orthorhombic AgCd2GaS4(010)/hexagonal CdS(10-10) heterojunction by r2SCAN+rVV10 with HSE06 band edges => E_v(film) - E_v(substrate) 0.268 eV, E_c(film) - E_c(substrate) 0.302 eV
cubic SrCl2(111)/rhombohedral Sb2Te3(0001) heterojunction by r2SCAN+rVV10 with HSE06 band edges => E_v(film) - E_v(substrate) -3.18 eV, E_c(film) - E_c(substrate) 3.26 eV
cubic NaBr(100)/tetragonal Rb2HgO2(001) heterojunction, coincidence cell 2 by r2SCAN+rVV10 with HSE06 band edges => E_v(film) - E_v(substrate) -2.02 eV, E_c(film) - E_c(substrate) -0.0727 eV
cubic CdF2(110)/rhombohedral Y6WO12(01-12) heterojunction by r2SCAN+rVV10 with HSE06 band edges => E_v(film) - E_v(substrate) -1.71 eV, E_c(film) - E_c(substrate) -0.906 eV